DFT results

rev-vdW-DF2 run on NiCuIn4 intermetallic, (101) thin film, about 7 Å thick ({111} on the underlying cubic axes), with Sn for the outermost In finished: E_vac − EF = 4.42 eV
r2SCAN run on BaIn4Ge2 (space group P42/mnm), (001) surface, 4.5 Å film (remark: doubtful) finished: E_vac − EF = 3.56 eV
r2SCAN run on Cr2Rh2C (chromium rhodium carbide) (space group R-3m, rhombohedral), (10-11) slab, 7.0 Å film (remark: doubtful) finished: E_vac − EF = 4.50 eV
r2SCAN run on Mg2LaSnGe (magnesium lanthanum tin germanide), (100) thin film, about 9 Å thick, with Cd for the outermost Mg finished: E_vac − EF = 3.29 eV
r2SCAN run on FeB-type ZrGe(001) surface, 5.4 Å film finished: E_vac − EF = 4.04 eV
r2SCAN run on TiIr2In intermetallic (space group P4/mmm, tetragonal), (110) slab, 8.4 Å film finished: E_vac − EF = 4.57 eV
r2SCAN run on La3Y2 (space group R-3m), (10-11) surface, 9.3 Å film finished: E_vac − EF = 3.07 eV
rVV10 run on HfZrVS6 (hafnium zirconium vanadium sulfide) (space group Cm, monoclinic), free-standing 2D crystal, 1 layer finished: E_vac − EF = 6.07 eV
vdW-DF-C09 run on Rh4Ni3Ge (rhodium nickel germanide) (space group I4/mmm, tetragonal), (100) slab, 9.5 Å film finished: E_vac − EF = 4.97 eV
PBEsol run on TiTaW2 intermetallic (space group F-43m, cubic), (110) slab, 11.2 Å film finished: E_vac − EF = 4.74 eV
PBEsol run on WTi5Ge2Si2(010) surface (space group Cmmm, orthorhombic), 4.4 Å film finished: E_vac − EF = 3.87 eV
r2SCAN run on PtPd8As2 (platinum palladium arsenide) (space group C2/m, monoclinic), (110) slab, 7.7 Å film finished: E_vac − EF = 4.62 eV
PBEsol run on Hf4AuSnN2 (hafnium gold tin nitride) (space group P-6m2, hexagonal), (11-20) slab, 6.5 Å film finished: E_vac − EF = 3.67 eV
PBEsol run on Fe3Pt intermetallic (space group P63/mmc, hexagonal), (0001) slab, 10.6 Å film finished: E_vac − EF = 5.03 eV
LDA run on Mg2GaAl2 intermetallic (space group P2/m, monoclinic), (001) slab, 13.8 Å film finished: E_vac − EF = 4.31 eV
LDA run on Ir3Ni intermetallic, (100) thin film, about 8 Å thick, with Pt for the outermost Ir (remark: doubtful) finished: E_vac − EF = 5.46 eV